Calculated properties

Compound, Space group, System, Method, Remark, Electron affinity χ [eV]
Cu2SiS3(010) surface, Fdd2, 11.0 Å thick, DFT (PBEsol), -, 4.64
Zn5SeTe4(100) surface, I-4m2, 4.2 Å thick, HSE06 hybrid DFT, -, 3.06
ScPb2BiO6(010) surface, P21/c, 5.8 Å thick, HISS+SOC, -, 3.01
Mo2SSeTe2, -, "neutral V_Te center (site 2 of 2) in a sheet, cell size N_atoms = 36", DFT (PBEsol), doubtful, 4.30